Computed values

At the DFT (r2SCAN) level, a Ga atom (bonded to 4 O at 1.84 to 1.89 Å) in amorphous indium-gallium oxide (1:1 In:Ga) (melt-quench model no. 5, without defects) (remark: such values missed their lab check; a learned potential made the glass) shows a quadrupole coupling C_Q of ⁷¹Ga of 9.1 MHz and a field-gradient asymmetry η of 0.45.